Computed values

Compound & Space group & System & Theory & Remark & Result \\
\hline
Ca + Tc system (two neutral atoms in free space) & - & sign convention: + for a positive Tc end, state: lowest found & scalar-relativistic r2SCAN & - & dipole moment with the atoms 0.25 Å apart 1.53 D; dipole moment with the atoms 0.3 Å apart 0.76 D; dipole moment with the atoms 0.35 Å apart -1.91 D; dipole moment with the atoms 0.4 Å apart -1.23 D; dipole moment with the atoms 0.45 Å apart -1.98 D; dipole moment with the atoms 0.5 Å apart -2.23 D \\
H interstitial near the amorphous HfO2/amorphous In3GaZn2O8 interface & - & depth 1.7 Å from interface 1 into amorphous HfO2, bonded to 1 O (charge +1), to 1 In + 1 Zn (charge -1), E_F at VBM(a-In3GaZn2O8), relative to gas-phase H2 molecules & HISS & one site in one model; not checked against measurements & ΔE_f, charge state +1 -3.75 eV \\
amorphous InGaZnO4 with 6.9 OH per nm² & - & Cl atom (bonded to B) of intact adsorbed BCl3, coverage 0.86 per nm² & r2SCAN+rVV10 & one small patch, and a learned potential made the glass; the surface is metastable, as it has a lower form; a bond of the surface opens & Cl-B bond distance 1.82 Å; perpendicular height above the outermost heavy atom of the adsorbate-free substrate 1.3 Å \\
ScNi2In & Fm-3m, #225 & r2SCAN-relaxed structure & LAK & - & product of bulk resistivity and electron mean free path, ρ₀λ, for constant mean free path 9.26 ×10⁻¹⁶ Ω m² \\
native cobalt oxide, modelled as wurtzite CoO(0001) with 5.7 bridging OH/nm² & - & (dimethylamino)trimethylsilane adsorbed, slab cell with a surface area of 1.40 nm² & transition-state theory on HSE06-D3(BJ)//r2SCAN+rVV10 & not checked against measurements & Arrhenius desorption activation energy of the intact molecule at 250 °C 0.69 eV; log10 of the rate coefficient for molecular desorption in s⁻¹ at 150 °C 9.3; log10 of the rate coefficient for molecular desorption in s⁻¹ at 250 °C 10.9; log10 of the rate coefficient for molecular desorption in s⁻¹ at 350 °C 12.0; log10 of the rate coefficient for molecular desorption in s⁻¹ at 450 °C 12.7 \\
Si(111) surface with each topmost Si atom bonded to one H atom & - & etch step (*Si)Ge(OH)3 + HF(g) → *SiH + GeF(OH)3(g) (HF breaking the last Ge-Si back bond), 1.15 nm² slab model & rev-vdW-DF2//r2SCAN+rVV10 & not checked against measurements & E_ads of the reactant (negative if bound) -0.58 eV; overall reaction energy (isolated reactants to isolated products) 0.09 eV; ΔE (separated reactants → adsorbed products) -0.16 eV; desorption energy E_des of the volatile product 0.25 eV \\
an O vacancy in amorphous In-Ga-Zn oxide (In:Ga:Zn = 2:1:1) & - & 171-atom sample no. 2 & DD-PBE0 & a learned potential made the glass; not checked against measurements; corrected for the glass's own relaxation & E_C − ε(+2/0) with each charge state at its lowest-energy site 0.01 eV \\
Al at the metal/ceramic-type coincidence boundary joining Cu(111) to the Si-terminated (111) face of 3C-SiC & - & 1 solute per 0.72 nm², 13:9 surface unit cell match, twist angle 13.9°, SiC strain -1.4% and -1.4% & DFT (r2SCAN) & not checked against measurements; an idealized interface, with no sites tried inside the SiC; the conductor would break within itself first & free-surface segregation energy of a substitutional solute in copper, segregated to the Cu fracture surface (negative if bound) -0.17 eV \\
amorphous oxide with a metal composition of In:Ga:Zn = 4:1:1 & - & In atom (bonded to 5 O at 2.07 to 2.26 Å), quenched sample no. 4, free of defects & HSE06 on r2SCAN geometries & such values missed their lab check, which had only other elements; a learned potential made the glass & ¹¹⁵In quadrupolar coupling constant C_Q -204 MHz \\
Ru & P63/mmc, #194 & migration of a substitutional Ni impurity atom into a neighboring V_Ru, jump vector (1, 1, 0) in fractional coordinates, jump length 2.7 Å & RPBE + a wind-force scattering model & the same calculation in r2SCAN missed its lab check; its sign is often wrong in transition metals & electromigration wind-force coefficient K, Z*_wind × ρ, with j parallel to the jump vector (negative = force in the direction of electron flow) -23 μΩ-cm \\
Hf(OtBu)4 adsorbed on bare β-Mo2N(001) & - & molecularly adsorbed at 0.69 per nm² & vdW-DF2 & the surface is metastable, as it has a lower form & shortest O-Mo bond length between adsorbate and surface 2.28 Å \\
Zr-substituted SnO2 (P42/mnm, Sn-site dopant fraction x = 6.25%, N_Zr = 1.7×10²¹ cm⁻³) & - & neutral dopants arranged periodically, fixed undoped r2SCAN cell, without spin-orbit interaction & TASK on r2SCAN geometries & not checked against measurements & energy shift of the top of the valence band on doping, with the cores of the host atoms lined up -0.007 eV; unfolded weight at the valence band edge E_v 100 %; fraction of the valence band edge state on zirconium 0.0 %; CBM shift upon doping, with host-core alignment 0.278 eV; spectral weight retained by the conduction band edge 91 %; percentage contribution of zirconium to the conduction band minimum (CBM) 0.8 % \\
rutile SnO2 & - & Rh_Sn & hybrid DFT (HSE06) & - & shortest Rh–O separation, defect charge +1 1.95 Å; displacement of Rh from the lattice site in charge state +1 0.00 Å; shortest Rh–O separation, defect charge 0 1.97 Å; displacement of Rh from the lattice site in charge state 0 0.00 Å; shortest Rh–O separation, defect charge -1 2.05 Å; displacement of Rh from the lattice site in charge state -1 0.00 Å \\
polar orthorhombic (Pca21) HfO2 & - & monodomain (011) film at a biaxial strain of +2%, Voigt axes set with 1 on the long axis and 3 on the polarization vector counted from the fluorite structure & DFT (PBEsol) & not checked against measurements & stress-form piezoelectric constant (e33) -1.60 C m⁻²; stress-form piezoelectric constant (e31) -2.76 C m⁻²; stress-form piezoelectric constant (e32) -1.77 C m⁻²; stress-form piezoelectric constant (e15) -0.53 C m⁻²; stress-form piezoelectric constant (e24) 0.59 C m⁻² \\
the gas-phase reaction Sn(NEt2)4 + H2S → Sn(NEt2)3(SH) + HNEt2 & - & - & transition-state theory on PBE0-D3(BJ) & not checked against measurements; the reactants first form a complex; the barrier from the reactants' complex may be much higher & log10 of the reaction frequency per molecule (s⁻¹) in 100 Pa of co-reactant at 200 °C 3.4; log10 of the reaction frequency per molecule (s⁻¹) in 100 Pa of co-reactant at 300 °C 3.2; log10 of the reaction frequency per molecule (s⁻¹) in 100 Pa of co-reactant at 400 °C 3.0 \\
CoB & Pnma, #62 & r²SCAN geometry, b < c < a setting & r2SCAN + Boltzmann transport with a constant mean free path & not checked against measurements; it has a gap, or nearly one, in some functional, so may be no metal & transverse ordinary magnetoresistance Δρ/ρ_0 (three-axis mean, B × mean free path = 100 T·nm) 2.2 %; transverse ordinary magnetoresistance Δρ/ρ_0 (three-axis mean, B × mean free path = 1000 T·nm) 120 %; orbital LMR at B × MFP = 100 T nm (mean of three axes) 0.48 %; orbital LMR at B × MFP = 1000 T nm (mean of three axes) 12 % \\
alpha-quartz SiO2 & P3221, #154 & H_i–Hf_Si complex, charge 0, spin 1/2, about C1 symmetry, nucleus: Si with 4 O at 1.60 to 1.62 Å, 3.7 Å from the atom with the most spin & r2SCAN on HSE06 geometries & this charge is never the stable one; the isotropic part lacks core polarization & Fermi-contact hyperfine coupling a for silicon-29 -6.77 MHz; ²⁹Si anisotropic HFCC A_aniso (A∥ = A_iso + 2A_aniso) -0.90 MHz \\
adsorption system of NO on hydroxylated ZrO2(-111) (monoclinic phase), 4.5 bridging OH nm^-2 & - & molecularly adsorbed at 0.75 per nm² & ωB97M-V//r2SCAN+rVV10 & not checked against measurements & E_slab+ads − E_slab − E_ads,free -0.39 eV \\
4H-SiC(0001) with a monolayer of OH (one on each top-layer Si) & - & etch step (*C)3Si(OH) + H2O(g) → (*C)2Si(OH)2 + *CH (H2O breaking the Si-C back bond), 0.98 nm² slab model & r2SCAN+rVV10 & on the hexagonally stacked one of this polytype's two terraces; the saddle covers only a later part of the step & change in surface-normal dipole per cell at the TS vs. the pre-reaction surface (outward positive) 0.13 e Å \\
reaction O2* → 2 O* on Ir(111) precovered with 1.2 (MeCp) per nm² & - & lateral cell area: 1.61 nm² & r2SCAN+rVV10//rev-vdW-DF2 & not checked against measurements & surface reaction energy ΔE, each adsorbate in its own cell -2.46 eV \\
GaN(0001) with 75% of the surface Ga atoms bearing OH and 25% bearing H2O & - & reaction OH* + aniline → NHPh* + H2O, 10 Pa gas pressure, 1.05 nm² cell & transition-state theory on optB88-vdW//r2SCAN+rVV10 & r2SCAN+rVV10 missed its lab check on sticking probabilities; other bonds change too; the polar slab has an unscreened field; the slab has a lower form & log10 of net reaction events per site per second at 150 °C, disregarding competing reactions -8.3; log10 of net reaction events per site per second at 250 °C, disregarding competing reactions -7.3; log10 of net reaction events per site per second at 350 °C, disregarding competing reactions -6.7; log10 of net reaction events per site per second at 450 °C, disregarding competing reactions -6.2 \\
gas-phase dissociation ZnMe(OtBu)⁻ → ZnMe⁻ + OtBu & - & - & ωB97M-V//ωB97X-D3(BJ) & not checked against measurements; the ion is at best metastable & dissociation energy (T = 0 K) 2.81 eV \\
substitutional Mn on the S site in freestanding 2H-WS2 monolayer & - & - & hybrid DFT (HSE06) & a hybrid suits the metal reservoir poorly; not checked against measurements & formation energy when neutral (from α-Mn and α-S) 2.92 eV \\
B at the coincidence boundary between Mo (110) and TiN (001) & - & 1 solute per 0.84 nm², 12:10 surface unit cell match, twist angle 26.2°, TiN strain -1.9% and -4.1% & RPBE & the same calculation in r2SCAN missed its lab check; an idealized interface, with no sites tried inside the TiN; the fracture surfaces are metastable & Rice-Wang strengthening energy per solute atom (positive = strengthening, negative = embrittling), solute remaining on the Mo surface 1.10 eV \\
initially bare C-type (bixbyite) In2O3(111) after HCl adsorption to a surface coverage of 5.1 per square nanometer & - & reaction HCl(g) → HCl(surface, split or whole), A = 1.78 nm² per surface cell & HSE06//r2SCAN+rVV10 & not checked against measurements; a rebuilt layer, which a real surface needn't reach & mean energy change of the reaction on going from zero to this coverage -1.50 eV; average reaction energy from 3.4 per nm² to this coverage -0.94 eV \\
hydroxylated alpha-Al2O3 (0001) carrying 15.3 × 10¹⁴ bridging OH/cm² & - & band of the symmetric Mo-F stretch of F bonded to Mo (mixed with the bend of OH bonded to two Al; one mode per cell) at the reacting site after the step O-H* + O-MoF5* → (O)2MoF4* + HF (earlier: MoF6 binds at O-H and loses F as HF), A_cell = 1.4 nm² & rev-vdW-DF2 & such values missed their lab check in r2SCAN+rVV10; the product may have lower forms; less sure, as it couples to atoms that were held & vibrational frequency in the harmonic approximation 603 1/cm \\
P(OEt)3 adsorbed on bare Cu(111) & - & molecularly adsorbed at 0.67 per nm² & r2SCAN+rVV10 & - & total Bader charge summed over the adsorbate atoms, net of nuclear charge 0.10 e; work function change upon adsorption -1.14 eV \\
gaseous FCO⁻ & - & singlet, much stretched, anion of: fluoroformyl radical & ωB97X-D3(BJ) & - & harmonic wave number ν̃ of vibration 1 of 3 in order of increasing energy 201 1/cm; harmonic wave number ν̃ of vibration 2 of 3 in order of increasing energy 484 1/cm; harmonic wave number ν̃ of vibration 3 of 3 in order of increasing energy 1973 1/cm \\
added Mo atom in a-Al2O3 & - & charge state +2, E_F at midgap, averaged over the lowest-energy site of each cell & PBEsol on r2SCAN geometries & not checked against measurements; a learned potential made the glass; the glass settled further in some cells; this method may prefer other sites & formation energy in the Mo-rich limit (bulk Mo reference) 3.11 eV; solution energy relative to a free molybdenum atom -4.00 eV \\
sinoite (Si2N2O) & - & B_Si, ground-state structure at each charge state q & hybrid DFT (HSE06) & not checked against measurements & shift of the defect formation energy on -1.5% hydrostatic volume change, q = -1, Fermi level pinned at the valence band maximum -85 meV; shift of the defect formation energy on +1.5% hydrostatic volume change, q = -1, Fermi level pinned at the valence band maximum 102 meV; change in defect formation energy at -2% biaxial strain in the (001) plane for charge state -1, with the Fermi level at the VBM -137 meV; change in defect formation energy at +2% biaxial strain in the (001) plane for charge state -1, with the Fermi level at the VBM 260 meV; ΔE_f (q = -1, E_F = E_VBM) at -1% strain under uniaxial stress along [100] -26 meV; ΔE_f (q = -1, E_F = E_VBM) at +1% strain under uniaxial stress along [100] 27 meV \\
gaseous SnF2I⁻ & - & singlet, anion of: difluoroiodotin & ωB97X-D3(BJ) & - & Hirshfeld charge on Sn 0.20 e; Hirshfeld charge on each F atom -0.39 e; Hirshfeld charge on I -0.42 e \\
gas-phase dissociative electron attachment e⁻ + Rh(hfac)(C2H4) → Rh(C2H4)⁻ + hfac & - & hfac: hexafluoroacetylacetonato & B2GP-PLYP-D3(BJ)//ωB97X-D3(BJ) & not checked against measurements & thermochemical reaction threshold ΔE(0 K) 3.64 eV \\